Crystal & Symmetry & System & Functional & Remark & Result \\
\hline
bilayer of BiTeBr (Te-Bi-Br from the bottom) on BiTeBr (Br-Bi-Te from the bottom) sliding from AcB CbA to AcB AcB stacking & - & sites labeled bottom to top, uppercase for anions and lowercase for cations & optB86b-vdW & not checked against measurements; sensitive to the choice of valence shells & interlayer binding energy (in AcB AcB stacking) 19.99 meV/Å²; sliding barrier (out of AcB AcB stacking) 35.77 meV per unit cell; sliding barrier per area (out of AcB AcB stacking) 2.270 meV/Å²; sliding barrier (out of AcB CbA stacking) 15.11 meV per unit cell; peak interlayer shear stress (out of AcB AcB stacking) 448 MPa \\
bare Cu(111) & - & C atom (bonded to 2 H, C and P) of intact adsorbed BuPO3H2, coverage 0.67 per nm² & RPBE ΔSCF on r2SCAN+rVV10 geometries & not checked against measurements & core-level C 1s binding-energy shift (relative to C bonded to 2 H, C and P in gaseous BuPO3H2, after adding the adsorbate-free surface's work function) -1.03 eV \\
SiO2 on Si0.75Ge0.25(001) strained to Si & - & Si dangling bond (backed by two Si and one Ge, a model of the Pb1 centre) with As in place of the Si near the interface, 1.0 Å into the Si0.75Ge0.25 from interface 1 & r²SCAN & one site in one model; shallow levels aren't counted & charge state stable throughout the band gap of Si0.75Ge0.25 0.00 e \\
surface reaction CH2CCH* + O* ⟶ CHCCH* + OH* on the Ir(100) slab & - & - & rev-vdW-DF2 & this method missed its lab check & E_a relative to separately adsorbed reactants 0.95 eV \\
MgF2 in its bulk form & P42/mnm & etch reaction MgF2(s) + 2 Hacnac(g) → Mg(acnac)2(g) + 2 HF(g) (acnac = 4-iminopent-2-en-2-olate) & RPBE//r2SCAN+rVV10 & only r2SCAN+rVV10 has a lab check's verdict & net reaction energy per atom removed 2.45 eV \\
polar orthorhombic HfO2 & Pca21 & N_O center, O site with Hf coordination number 4 and average bond distance 2.18 Å, supercell moment 0 μB for charge +5, 1 μB for charge +4, metastable atomic arrangement for charge +4 & DD-r2SCAN & it has rearranged away from the named sites; one charge is never the lowest (negative U); an unsure charge correction; a lower structure may be missing; such values missed their lab check & vertical emission energy for radiative electron capture at charge state +5 1.20 eV; vertical photoionization energy for electron emission from charge state +4 4.11 eV; vertical luminescence energy for valence-band hole capture, initial defect charge +4 2.76 eV; vertical optical transition energy for hole ionization at q = +5 5.67 eV \\
4H-SiC & - & Cl_C–C_Si complex, 4H polytype, charge 0, spin 1/2, on the hexagonal site of C and the quasi-cubic site of Si, about Cs symmetry, nucleus: C with 4 Si at 1.83 to 1.89 Å, 1.83 Å from the atom with the most spin & HSE06 & - & smallest-magnitude principal value of the ¹³C hyperfine tensor 24.7 MHz; A(¹³C) principal value (second largest in magnitude) 24.9 MHz; ¹³C hyperfine tensor eigenvalue with the largest absolute value 30.7 MHz; part of the ¹³C hyperfine constant a_iso due to core-electron spin polarization -0.12 MHz \\
monoclinic Al7BN8 & Cm & Cd_Al center, at the 4b lattice site of an ordered alloy, with 4 nitrogen neighbours averaging 1.90 Å from the site, atoms exchanged with the pure elemental phases & HSE06 & not checked against measurements & formation energy ΔE_f with the Fermi level at the center of the bandgap 4.79 eV; ground-state defect charge for E_F − E_V = E_g/2 -1 e; E_form at the VBM (q = -1) 7.31 eV \\
amorphous In-Ga oxide (In:Ga = 3:1) & - & O atom (bonded to 2 In and 1 Ga; 3.60 Å from the defect) at interstitial H (charge -1; as a hydroxyl; nearest metals Ga at 2.7 Å, Ga at 2.7 Å, In at 2.8 Å, In at 2.8 Å and Ga at 3.2 Å) & HSE06 on r2SCAN geometries & such values missed their lab check; a learned potential made the glass; metals trap two of the electrons, and in HSE06 such forms are almost never as stable as charge +1; includes a lasting rearrangement of the glass & oxygen-17 quadrupolar coupling C_Q 5.84 MHz \\
HfO2/SiO2/Si(001) & - & interstitial O (charge 0; 3.5 Å into the Si from the Si/SiO2 interface at the channel's upper face; nearest its centre are O at 0.0 Å, Si at 1.6 Å and Si at 1.6 Å) in a stack & PBEsol on HSE06 geometries & atoms' shifts narrowly missed their lab check; one small model of the interface & mean initial-state Si 2p core-electron binding energy shift (ΔCEBE) induced by the defect on 2 atoms lying 1.6 Å from its centre 0.20 eV; initial-state ΔBE(Si 2p) due to the defect (single atom, lower ΔBE of 2 site types 3.0 Å from defect center) -0.23 eV; defect-induced ΔE_B(Si 2p) (initial state, one atom 3.0 Å from the defect center, higher of 2 distinct values there) -0.11 eV; initial-state Si 2p XPS shift produced by the defect at a single atomic site 3.1 Å from its center -0.14 eV; mean initial-state Si 2p core-electron binding energy shift (ΔCEBE) induced by the defect on 2 atoms lying 3.2 Å from its centre -0.16 eV; initial-state Si 2p XPS shift produced by the defect at a single atomic site 3.3 Å from its center -0.15 eV \\
amorphous Al2O3 film with TaN(001) top and bottom electrodes & - & Ta atom (bonded to 5 N at 2.18 to 2.30 Å, 1 O at 2.41 Å and 1 Ta at 2.81 Å; in the electrode's outer plane) in a stack & r²SCAN & one small model of the interface; the stack has a lower, rebuilt form & topological (Bader) charge of Ta in the ground state 1.83 e \\
zinc-blende AlAs & F-43m & Cr on Al's site, net spin 2 μB at charge +1 and 3 μB at charge 0 & r2SCAN + one-dimensional multiphonon theory with HSE06 coupling & may be a broken-symmetry spin state; from an extrapolated curve; such values missed their lab check badly, and real capture can be far faster & hole capture cross-section σ_p at 300 K via direct multiphonon emission, defect charge q = 0 before capture 2e-15 cm² \\
Rh(111)/Pca2_1-Hf0.5Zr0.5O2(111)/Rh(111) junction in short circuit & - & 6 cation planes thick, ordered alloy, fcc Rh strained to fit the film, abrupt single-domain model, polarization counted from cubic fluorite, with 1/2 F added for each outermost cation at its top interface, at the top electrode & PBEsol with a finer k-mesh on r2SCAN+rVV10 geometries & the same calculation in r2SCAN+rVV10 missed its lab check; rough, as the potential in the film isn't linear; includes any change in the interface's bonding & Φ_n(P away from electrode) − Φ_n(P toward electrode) -0.36 eV \\
cubic Y2O3 & Ia-3 & Ge_Y–Ca_Y complex, defect charge +1, S = 1/2, Y positions (6 × O, d_avg = 2.28 Å) and (6 × O, d_avg = 2.28 Å), ~C1 point symmetry & DD-PBE0 on HSE06 geometries & - & summed spin population Σρ(Ca) 0.00 electrons; summed spin population Σρ(Ge) 0.00 electrons; summed spin population Σρ(O) 1.03 electrons; summed spin population Σρ(Y) -0.02 electrons \\
a-HfO2-coated WSe2 monolayer & - & Hf atom (bonded to 6 O at 1.97 to 2.29 Å; 3.3 Å from the defect's centre; 3.2 Å into the amorphous HfO2 from the interface) at an O vacancy with added F (charge +1; 0.5 Å into the amorphous HfO2 from the interface) in a stack & HSE06 on HSE06+D3(BJ) geometries & one small model of the interface; includes a wider rearrangement of the stack; atoms move off their sites & IAO-derived net atomic charge q(Hf) in the ground state 1.52 e \\
h-BN & - & C_N–B_N complex, at the measured lattice, charge 0, spin 1/2, about C1 symmetry, nucleus: B with 2 N at 1.45 to 1.48 Å and 1 C at 1.61 Å, 3.36 Å from the atom with the most spin & DD-PBE0 on HSE06 geometries & - & isotropic hyperfine parameter a for ¹¹B 31.5 MHz; ¹¹B anisotropic hyperfine constant b (A∥ = a + 2b) 3.72 MHz; ¹¹B quadrupolar coupling constant C_Q 3.55 MHz; net spin within the atom's Voronoi cell 0.039 electrons \\
chromium at the coincidence-lattice interface of iridium (111) with the oxygen-terminated (0001) face of α-quartz SiO2 & - & substituting at the Ir site of greatest compression, areal density one solute per 0.83 nm², 13:4 cell matching, rotation angle 13.9°, SiO2 in-plane strains of -0.4% and -0.4% & r²SCAN & not checked against measurements; an idealized interface, with no sites tried inside the SiO2; the partner has distorted & ΔE_seg (bulk Ir substitutional reference, negative = exothermic segregation) -0.47 eV \\
interstitial Ge in a-C:H (36 at.% H) & - & charge 0 e, most stable site in each amorphous cell, cell-averaged & r²SCAN & the glass is a bond-switching model & electrons lost by Ge according to Bader charge analysis 0.68 e; total magnetic moment 0.0 Bohr magnetons \\
amorphous ternary oxide containing gallium and zinc in a mole ratio of 2 to 1 & - & O atom (neighbours Ga at 1.89 Å (which has 4 O), Ga at 1.95 Å (5 O), Ga at 1.98 Å (5 O); 3.2 Å from the defect) at an O vacancy holding one H (charge 0; as H on metal; the missing O was bonded to 2 Ga and 1 Zn; nearest metals Zn at 1.7 Å, Ga at 1.8 Å, Ga at 2.2 Å, Zn at 3.8 Å and Zn at 3.8 Å) & r²SCAN & a learned potential made the glass; the structure isn't a minimum in HSE06; it may ionize in a larger cell; this form is never the stable one in HSE06 & site-projected s spin magnetisation (PAW sphere) 0.008 electrons; p-orbital spin population in the atom's PAW sphere 0.052 electrons \\
Si & - & N_i–Bi_Si complex, spin-polarized, total moment 0 μB at charge state +2 and 1 μB at charge state +1 & HSE06 & such values missed their lab check & photoluminescence linewidth at 0 K for recombination of a conduction-band electron with the defect in charge state +2 0.07 eV \\
clean CoSi2(111) surface with Si–Co–Si trilayer termination & - & Cl atom (bonded to Mo, and to Si and Co of the surface; one of 2 alike) of intact adsorbed MoCl5, surface coverage 0.91 nm⁻² & PBEsol ΔSCF on r2SCAN+rVV10 geometries & not checked against measurements; at best metastable, as a reacted form is lower & Cl 2p3/2 binding energy shift relative to Cl bonded to H in gas-phase HCl (work function of the adsorbate-free surface added) -3.32 eV \\
V_O with added H near the a-ZrO2/a-Al2O3 interface & - & depth in a-Al2O3 = 0.1 Å, relative to interface 1 & HSE06 & one site in one model; the passivant doesn't stay bonded at the defect; this method missed its lab check & isotropic Zr-91 hyperfine coupling constant of the atom with the largest spin density, charge state +2 14.6 MHz \\
tetragonal rutile SnO2 & - & Ag_i center, most stable configuration on the diffusion path & r²SCAN & not checked against measurements & V_rel (q = +1, E_F = VBM) 13.2 Å3; relaxation volume for q = +1, E_F at the CBM 21.8 Å3 \\
freestanding (111) film of cubic-phase CeO2 (fluorite, space group Fm-3m) with a thickness of 6 cation layers & - & 2 Y_Ce and 1 V_O in a bare 1×2 cell of 102 Å², dopants in the first subsurface cation layer & one-shot HSE06 on r2SCAN+rVV10 orbitals and geometries & not checked against measurements; one-shot gaps come out too wide in this compound; the k-mesh can miss a band edge & electron affinity χ on the dopant side 2.46 eV; surface electron affinity on the side of the slab furthest from the dopant atoms 2.90 eV; computed E_gap (counting any surface states) 4.3 eV \\